Simulation summary

Ga3Pt2 (C2/m) | HSE12s+SOC | computed Eg: 0.00 eV
NbP2(010) slab (C2/m), 9.7 Å film | HSE06 | computed Eg: 0.00 eV
RhLuLiSb (Imm2) | HSE06 | computed Eg: 0.90 eV
Sc5SiTe4(100) slab (I4/m), 4.5 Å film | HSE12s | computed Eg: 0.00 eV
AlGa2BAs4(010) slab (Cm), 9.6 Å film | r²SCAN | computed Eg: 0.91 eV
AlHgCdAgTe4 (I-4) | LDA | computed Eg: 0.53 eV
Hf5C4N (C2/m), (100) surface, 18.7 Å film | r2SCAN+D3(BJ) | computed Eg: 0.00 eV
Sn2In3PdCa3(10-10) slab (P-62m), 19.6 Å film | rev-vdW-DF2 | computed Eg: 0.00 eV
Pd (R-3m), (0001) surface, 4.5 Å film | PBEsol+DMFT | computed Eg: 0.00 eV; vs experimental value: bulk Pd (phase not stated): band gap 0 eV (a metal, no gap)
Ca5As4P4(010) slab (C2/m), 6.0 Å film | HISS | computed Eg: 1.96 eV
MoW2TaP4 (P-6m2) | r2SCAN+SOC | computed Eg: 0.00 eV
AlSiO3 (P-31m) | rSCAN | computed Eg: 5.85 eV